Calculations on Ba₄TeSe₃ in R3̄m, no. 166 with r2SCAN meta-GGA yield a calculated energy gap of 2.06 eV.
With evGW0@r2SCAN, we obtain for potassium indium tungstate in P3̄m1, no. 164 a calculated energy gap of 7.10 eV.
With HSE06 hybrid DFT, we obtain for ZnCaBaTe₃ in Cmcm, no. 63 a calculated energy gap of 2.12 eV.
Calculations on NiBaO₂ in Cmcm, no. 63 ([001]–[010] shear strain: +3.6%) with TPSSh yield a calculated energy gap of 1.79 eV.